Simulation summary

Q: What does PBEsol on HSE06 geometries give for the Rh<sub>i</sub> defect in β-Si<sub>3</sub>N<sub>4</sub> [P6<sub>3</sub>/m] (charge +1, spin 1, about S6 symmetry, nucleus: N with 3 Si at 1.76 Å and 1 Rh at 2.46 Å, 2.46 Å from the atom with the most spin, mean of 6 alike)?
A: The ¹⁴N isotropic hyperfine coupling constant is 7.11 MHz, the dipolar hyperfine coupling T of ¹⁴N (A∥ = A<sub>iso</sub> + 2T) is 2.15 MHz, the ¹⁴N nuclear quadrupole coupling constant is -1.11 MHz and the site spin magnetisation (Voronoi-cell integration) is 0.076 electrons.

Q: What does DD-PBE0 on HSE06 geometries give for Mg<sub>Al</sub>–H<sub>i</sub> in wurtzite AlN [P6<sub>3</sub>mc] (charge -1, spin 1/2, about Cs symmetry, nucleus: N with 3 Al at 1.84 to 1.87 Å, 1 Mg at 2.04 Å and 1 H at 2.07 Å, 2.07 Å from the atom with the most spin, mean of 2 alike) (remark: this charge is never the stable one)?
A: The ¹⁴N isotropic hyperfine coupling constant is 19.6 MHz, the dipolar hyperfine coupling T of ¹⁴N (A∥ = A<sub>iso</sub> + 2T) is 4.92 MHz, the ¹⁴N nuclear quadrupole coupling constant is -0.71 MHz and the site spin magnetisation (Voronoi-cell integration) is 0.091 electrons.

Q: What does HSE06 give for C<sub>B</sub>–Va<sub>N</sub> in BN [F-43m] (charge +1, spin 1/2, about C3v symmetry, nucleus: N with 1 C at 1.47 Å and 3 B at 1.58 to 1.59 Å, 1.47 Å from the atom with the most spin, mean of 3 alike)?
A: The ¹⁴N isotropic hyperfine coupling constant is 1.28 MHz, the dipolar hyperfine coupling T of ¹⁴N (A∥ = A<sub>iso</sub> + 2T) is 1.94 MHz, the ¹⁴N nuclear quadrupole coupling constant is 2.35 MHz, the η<sub>Q</sub> is 0.14, the site spin magnetisation (Voronoi-cell integration) is 0.021 electrons and the p-projected spin magnetization within the atom's PAW sphere is 0.008 electrons.

Q: What does r2SCAN on HSE06 geometries give for Ca<sub>Ga</sub>–F<sub>i</sub> in wurtzite GaN [P6<sub>3</sub>mc] (charge -1, spin 1/2, about C1 symmetry, nucleus: N with 3 Ga at 1.89 to 2.04 Å and 1 Ca at 2.40 Å, with the most spin) (remark: in a test radical the isotropic part was over 25% off the all-electron value)?
A: The ¹⁴N isotropic hyperfine coupling constant is 49.4 MHz and the dipolar hyperfine coupling T of ¹⁴N (A∥ = A<sub>iso</sub> + 2T) is 36.0 MHz.